{"formula": "Re3B on GaN(000-1)", "xc": "r2SCAN meta-GGA", "interfacial energy σ [J m-2]": 2.79}
{"formula": "V3Ge on CdSe(0001)", "xc": "r2SCAN meta-GGA", "interfacial energy σ [J m-2]": 0.59}
{"formula": "GdSi2 on Si(001), with segregated Sc", "xc": "r2SCAN meta-GGA", "interfacial energy σ [J m-2]": 0.45}
{"formula": "HfPd3 on diamond(001)", "xc": "r2SCAN meta-GGA", "interfacial energy σ [J m-2]": 4.70}